| compound | symmetry | method | free-carrier plasma frequency [eV] | Fermi velocity vF (rms) [×10⁵ m/s] | ρ0λ product [×10⁻¹⁶ Ω m²] | minimum unscreened plasma frequency [eV] | maximum plasma frequency [eV] | ρλ product along the best axis [×10⁻¹⁶ Ω m²] |
|---|---|---|---|---|---|---|---|---|
| CaMg2Rh2 | P4/mbm | r2SCAN | 3.57 | 5.60 | 22.7 | 2.94 | 4.57 | 13.5 |
| ZrNb5Mo6 | Immm, No. 71 | r2SCAN | 7.41 | 7.35 | 6.94 | 6.76 | 7.98 | 6.05 |
| Ba2MgAu3Sn4 | P-4m2, No. 115 | r2SCAN | 4.15 | 7.14 | 21.3 | 2.91 | 4.65 | 16.9 |
| Ca3Pd2Zn9 | Immm | r2SCAN | 4.60 | 5.86 | 14.9 | 3.77 | 5.37 | 11.2 |
| La2Ag3Ga | Pmm2, No. 25 | r2SCAN | 3.53 | 4.24 | 18.4 | 3.06 | 3.82 | 16.7 |
| Nb2VFe3 | P63/mmc, No. 194 | r2SCAN | 2.12 | 2.10 | 25.8 | 1.66 | 2.31 | 22.8 |
| Ca2AuZn2P3 | P63/mmc | r2SCAN | 0.98 | 3.32 | 200 | 0.16 | 1.19 | 136 |
| Pd4Ge3Si | Pm, No. 6 | r2SCAN | 5.07 | 7.91 | 15.7 | 4.62 | 5.48 | 13.1 |